Co3Ru4Cu5 (space group P3m1) by PBEsol → average DOS within approximately ±0.4 eV of the Fermi level 0.856 states/eV per atom, electron spin polarization in an energy window around EF -24.42 %, G_VRH 99.19 GPa, polycrystalline Young's modulus (Hill) 259.2 GPa, elastic stiffness c11 393.3 GPa, elastic stiffness c12 174.6 GPa
monoclinic Sr2CoB2O6 (space group C2/m) by r2SCAN (remark: doubtful: it includes the strain energy of another functional's geometry) → formation enthalpy -2.71 eV per atom